Task: estimate the PBEsol result for β-Ga2Se3 (Cc) (-0.5% uniaxial strain along [010]).
Answer: energy relative to the unstrained cell 0.137 meV/atom and uniaxial stress, positive in tension -0.235 GPa